According to HSE06 hybrid DFT, rock-salt potassium hydride has a calculated band gap of 4.52 eV.
According to DFT (PBE), manganese selenate (MnSeO₄) (space group Cmcm, no. 63) (moments aligned ferromagnetically) has a net magnetic moment of 0.83 μB/atom.